We ran DFT-r2SCAN on the Ca-Rh-Al compound CaRh2Al in P4/mmm, No. 123 and found that its Fermi-level DOS projected onto Ca 3d orbitals (per eV per Ca atom) is 0.19, its Fermi-level DOS projected onto Rh 4d orbitals (per eV per Rh atom) is 0.38 and its Fermi-level DOS projected onto Al 3p orbitals (per eV per Al atom) is 0.27. When titanium osmium phosphide (TiOsP) in P-62m, No. 189 is calculated with DFT-r2SCAN, the real part of the dielectric constant at a wavelength of 633 nm is 8.9 and the dielectric loss factor ε″ at 633 nm wavelength is 24. When niobium nickel phosphide (Nb2Ni12P7) in P-6, No. 174 is calculated with DFT-r2SCAN, the average Nb Bader charge is 1.36 e, the average Ni Bader charge is 0.14 e and the average P Bader charge is -0.63 e. When the Sr-Pd-Zn compound Sr3Pd2Zn9 in Immm, No. 71 is calculated with DFT-r2SCAN, the average Sr Bader charge is 1.33 e, the average Pd Bader charge is -0.81 e and the average Zn Bader charge is -0.26 e. When KCdBr2Cl in P2_1/m, No. 11 is calculated with r2SCAN+rVV10, the formation energy is -1.53 eV/atom. When the Sc-Pd-Sn compound Sc2PdSn2 in C2/m, No. 12 is calculated with DFT-r2SCAN (remark: metallic, and in good metals electrons carry most of the heat), the bulk modulus divided by modulus of rigidity is 2.59, the speed of longitudinal sound waves is 4.51 km s⁻¹, the transverse wave speed c_T is 2.28 km s⁻¹, the Debye sound velocity v_D is 2.55 km s⁻¹, the T_D is 273 K and the minimum lattice contribution to the thermal conductivity is 0.65 W/(m·K). When C6H6N10O10 in P2_1/c, No. 14 is calculated with r2SCAN+rVV10 shifted to the HSE06 gap, the index of refraction at 589 nm for light polarized 17° from the c-axis is 1.80, the refractive index along the b axis at 589 nm is 2.12 and the principal refractive index at 589 nm (26° from a) is 2.22. When potassium yttrium bismuth oxide (K4Y3BiO8) in R-3m, No. 166 is calculated with DFT-r2SCAN, the distance to the convex hull is 23 meV per atom, the crystal binding energy relative to isolated atoms is 5.16 eV/atom, the density is 4.83 g cm⁻³ and the formation energy per atom including spin-orbit coupling is -2.583 eV/atom.